First-principles data

compound; space group; case; functional; remark; result
trigonal Al6AsP3Sb2; P3m1; uniaxial [0001] strain of +0.5%; PBEsol; -; "energy relative to the unstrained structure 0.217 meV per atom; uniaxial stress σ (positive in tension) 0.642 GPa"
RbO2Cl; Cmcm; -1% biaxial strain in the (001) plane; r²SCAN; -; "energy relative to the unstrained structure 0.543 meV per atom; average of the two in-plane principal stresses (tension taken as positive) -0.440 GPa"
tetragonal CaHf2N4Sr; P4mm; +0.8% equibiaxial strain in (001); PBEsol; -; "energy relative to the unstrained structure 1.313 meV per atom; average of the two in-plane principal stresses (tension taken as positive) 1.645 GPa"
tetragonal CdH5Rb3; I4/mcm; +2.4% biaxial strain parallel to (001), zero out-of-plane strain; r²SCAN; -; "energy relative to the unstrained structure 2.282 meV per atom; average of the two in-plane principal stresses (tension taken as positive) 0.675 GPa"
TiS3; Cmcm; -1.5% biaxial strain in the (010) plane; LDA; -; "energy relative to the unstrained structure 3.969 meV per atom; average of the two in-plane principal stresses (tension taken as positive) -2.498 GPa"
zinc-blende InP; F-43m; +2% biaxial strain in the (110) plane, other dimensions held; PBEsol; -; "energy relative to the unstrained structure 9.534 meV per atom; average of the two in-plane principal stresses (tension taken as positive) 2.902 GPa"
rhombohedral BiCsF6Rb2; R3; -0.5% equibiaxial strain in (0001); PET-MAD-S 1.6 (machine-learned potential); -; "energy relative to the unstrained structure 0.156 meV per atom; average of the two in-plane principal stresses (tension taken as positive) -0.210 GPa"
face-centered tetragonal indium; -; +3% equibiaxial strain in (100); PBEsol; doubtful; energy relative to the unstrained structure 11.04 meV per atom
rhombohedral CaPd2Sn; R-3m; uniaxial [1-100] strain of +4.5%; PBEsol; doubtful; energy relative to the unstrained structure 11.99 meV per atom
trigonal GeINaO6; P312; -3% equibiaxial strain in (0001); AM05; -; "energy relative to the unstrained structure 23.86 meV per atom; average of the two in-plane principal stresses (tension taken as positive) -9.832 GPa"
rhombohedral CaFHO; R3m; +1.6% biaxial strain parallel to (0001), zero out-of-plane strain; vdW-DF3-opt2; -; "energy relative to the unstrained structure 2.748 meV per atom; average of the two in-plane principal stresses (tension taken as positive) 2.114 GPa"
beta′-molybdic oxide; -; [010]–[001] shear strain: +6.75%; PBEsol; -; "energy relative to the unstrained structure 5.608 meV per atom; σ_shear 2.432 GPa"
Ag2Ga2SeSTe2; C2; +1% biaxial strain in the (001) plane; LDA; -; "energy relative to the unstrained structure 1.212 meV per atom; average of the two in-plane principal stresses (tension taken as positive) 0.766 GPa"
monoclinic Ca2GaIn3Te8; Pm; +1.2% equibiaxial strain in (010); optPBE-vdW; -; "energy relative to the unstrained structure 1.747 meV per atom; average of the two in-plane principal stresses (tension taken as positive) 0.675 GPa"
rhombohedral aluminium carbide; -; +1.5% equibiaxial strain in (11-20); SCAN+rVV10; -; "energy relative to the unstrained structure 5.948 meV per atom; average of the two in-plane principal stresses (tension taken as positive) 5.541 GPa"
rhombohedral S2Se2TeZn5; R3m; +3% equibiaxial strain in (10-10); PBEsol; -; "energy relative to the unstrained structure 14.05 meV per atom; average of the two in-plane principal stresses (tension taken as positive) 3.262 GPa"
orthorhombic C4Si3Ti; Amm2; uniaxial [010] strain of +0.75%; GFN1-xTB (tight binding); -; "energy relative to the unstrained structure 0.497 meV per atom; uniaxial stress σ (positive in tension) 1.860 GPa"
rhombohedral MgSe2Zn; R3m; -1.2% equibiaxial strain in (0001); PBEsol; -; "energy relative to the unstrained structure 2.608 meV per atom; average of the two in-plane principal stresses (tension taken as positive) -1.256 GPa"
Ag6AsPS8; Pm; -2.4% uniaxial strain along [100]; r²SCAN; -; "energy relative to the unstrained structure 0.788 meV per atom; uniaxial stress σ (positive in tension) -0.467 GPa"
orthorhombic AlMn3V2; Cmmm; uniaxial [100] strain of +0.8%; PET-OMat-S (machine-learned potential); -; "energy relative to the unstrained structure 0.564 meV per atom; uniaxial stress σ (positive in tension) 1.850 GPa"
tetragonal AlGaP2; P-4m2; [100]–[001] shear strain: +4.5%; PBEsol; -; "energy relative to the unstrained structure 8.042 meV per atom; σ_shear 2.821 GPa"
rhombohedral Cd3HgS2Se2; R3m; [0001]–[11-20] shear strain: +3.38%; r²SCAN; -; "energy relative to the unstrained structure 1.293 meV per atom; σ_shear 0.451 GPa"
rhombohedral Ba4SrTe5; R-3m; uniaxial [0001] strain of +2.4%; r²SCAN; -; "energy relative to the unstrained structure 2.658 meV per atom; uniaxial stress σ (positive in tension) 0.851 GPa"
trigonal CdSe2Sn2Te; P3m1; +1.5% equibiaxial strain in (0001); PET-MAD-S 1.6 (machine-learned potential); -; "energy relative to the unstrained structure 2.821 meV per atom; average of the two in-plane principal stresses (tension taken as positive) 1.073 GPa"